Calculated properties

crystal; case; functional; remark; result
oxidation of the Si–H bond in the silicon cluster model Si(SiH3)3–H by aqueous HOCl; extra explicit H2O: 3, etchant: 1 mol/L, mechanism: one-step oxidation; r2SCAN-D4/SMD//B3LYP-D4; "this method missed its lab check; another saddle is lower in this method; only the oxidant's O transfer was searched, and its Cl transfer may be much faster"; log10 of the per-bond transition state theory rate in s⁻¹ at 25 °C in 1 M etchant -2.0
H3PO4-assisted Si-Ge hydrolysis step in aqueous etching of SiGe (modeled by the Si(GeH3)2(OH)-GeH3 cluster); 3 extra explicit H2O, [etchant] = 1 M, direct route, no adduct; ωB97M-V/C-PCM//B3LYP-D4; "this method missed its lab check; the change with temperature is unreliable; ωB97M-V's barriers for Ge and SiGe are far above those from measured etch rates"; "log10 of the per-bond transition state theory rate in s⁻¹ at 80 °C in 1 M etchant -4.4; log10 of the per-bond transition state theory rate in s⁻¹ at 160 °C in 1 M etchant -3.3"
Si–Si bond rupture on H₂O attack in aqueous medium (silicon represented by the cluster Si(SiH3)F2–SiH3); 1 extra explicit H2O, pure water, direct path, no adduct; r2SCAN-D4/SMD//B3LYP-D4; "this method missed its lab check; the change with temperature is unreliable"; "log10 of the reaction rate per bond in 1/s from the Eyring equation for pure water at 80 °C -3.4; log10 of the reaction rate per bond in 1/s from the Eyring equation for pure water at 160 °C -1.7"
NH3-assisted Si-Ge hydrolysis step in aqueous etching of SiGe (modeled by the Si(GeH3)3-GeH3 cluster); 3 additional explicit water molecules, 1 M etchant, associative mechanism; LC-ωPBE-D3(BJ)/SMD//B3LYP-D4; "this method missed its lab check; the change with temperature is unreliable; ωB97M-V's barriers for Ge and SiGe are far above those from measured etch rates"; log10 of the per-bond transition state theory rate in s⁻¹ at 80 °C in 1 M etchant -4.1